Simulation summary

The reaction Al* + F* + HI(g) → AlI* + HF(g) at a top Al atom (originally bonded to 6 F) on α-AlF3(01-12) at its sixfold site (1.92 nm² cell) was studied in r²SCAN+rVV10 (remark: not checked against measurements), where its ligand uptake energy (negative = exothermic) equals 0.51 eV.